Computed values

We ran HSEsol on vanadium incorporated on the Sn sublattice in Hf1 S4 Sn1 [#164] (1 of 4 replaced) and found that its calculated max. energy gap near E_F is 0.864 eV, its net spin magnetisation per cell is 1 μB and its largest local magnetic moment (spin contribution) is 1.153 μB.